First-principles data

Within r2SCAN+rVV10, TaNi₃ (010) on top of InGaAs₂ (100) [zincblende (110)] (remark: this method failed a lab check: work of separation) is found to have a work of separation per unit area of 2.93 J m-2.
Within r2SCAN+rVV10, I41/amd GdVO4(100) on I41/amd YPO4(100) is found to have a work of separation per unit area of 1.70 J m-2, a shortest distance across the interface of 2.27 Å and an interfacial dipole shift of 0.00236 eV.
Sc3Zn on amorphous ZrO2 was studied in r2SCAN (remark: a learned potential made the glass; this method failed a lab check: effective work function on HfO₂), where its gate electrode EWF equals 3.58 eV.
Within r2SCAN with hybrid band edges, amorphous Zr0.9Be0.1O1.9 on 4H-SiC (remark: a learned potential made the glass) is found to have a hole injection barrier of 2.09 eV.
Within r2SCAN+rVV10 with HSE06 band edges, the InP (110)/SrF₂ (110) interface, fit 4 is found to have a hole barrier from InP into SrF₂ of 5.25 eV and an electron barrier from SrF₂ into InP of -2.43 eV. In the lab, the interface of SrF2 with InP shows a valence band offset of 6.4 eV (in size, (001) face, photoemission) and a conduction band offset of 3.46 eV (in size, (001) face, photoemission).
Within r2SCAN+rVV10, P42/mnm IrO2(110) on P213 FeSi(100) (remark: this method failed a lab check: work of separation) is found to have a work of separation per unit area of 3.01 J m-2.
Within r2SCAN+rVV10, the Pd (111)–CaTiO₃ (001) (orthorhombic perovskite structure) interface is found to have a vertical distance across the interface of 1.94 Å.
RuAs₂ (010) on top of Si (110), fit 3 was studied in r2SCAN+rVV10, where its work of separation per unit area equals 2.57 J m-2, its shortest distance across the interface equals 2.36 Å and its interfacial dipole shift equals -0.280 eV.
Fm-3m Ar(111) on P63mc ZnO(0001)A, fit 2 was studied in r2SCAN+rVV10, where its work of separation per unit area equals 0.198 J m-2, its shortest distance across the interface equals 3.22 Å and its interfacial dipole shift equals -0.246 eV.
Ti₃Ge₂ [P4/mbm] was studied in r2SCAN, where its K0 equals 138 GPa.
Within r2SCAN+rVV10 with HSE06 band edges, Pm-3m TbMg(100) on F-43m ZnSe(100) (remark: this method failed a lab check: a barrier's change between two metals on one substrate; 4f levels left out) is found to have an n-type SBH of 0.760 eV and a p-type SBH of 1.58 eV.
Within r2SCAN+rVV10 with HSE06 band edges, Fd-3m YRh2(100) on P21/c Ca3WO6(010) (remark: this method failed a lab check: a barrier's change between two metals on one substrate) is found to have an n-type SBH of 1.16 eV and a p-type SBH of 3.46 eV.
Within r2SCAN+rVV10 with HSE06 band edges, I41/amd TiO2(112) on I41/a SrWO4(001) is found to have a hole barrier from TiO₂ into SrWO₄ of 0.761 eV and an electron barrier from SrWO₄ into TiO₂ of -1.60 eV.
CrSi2-type NbGe₂ was studied in r2SCAN, where its magnetic moment per atom equals 0.00 Bohr magnetons per atom.
Pm-3m BaZrO3(100) on I-42m Cu2CdSiTe4(001) was studied in r2SCAN+rVV10 with HSE06 band edges, where its hole barrier from BaZrO₃ into Cu₂CdSiTe₄ equals -2.18 eV and its electron barrier from Cu₂CdSiTe₄ into BaZrO₃ equals 1.36 eV.
Ba on GaSb(110) was studied in r2SCAN with HSE06 band edges (remark: this method failed a lab check: a barrier's change between two contacts on one III–V crystal; this method failed a lab check: a barrier's change between two nitrides or other such compounds on Si or Ge), where its n-type SBH equals 0.356 eV and its p-type SBH equals 0.182 eV.